DFT results

trigonal InZn3LaSr (No. 156) by PBEsol -> C33 52.85 GPa, C44 18.42 GPa, Poisson's ratio (Voigt–Reuss–Hill average) 0.273, speed of sound (longitudinal, polycrystalline) 3.578 km/s, transverse sound velocity vt of the polycrystalline aggregate 2.000 km/s, Debye temperature ΘD from the average sound velocity 227.8 K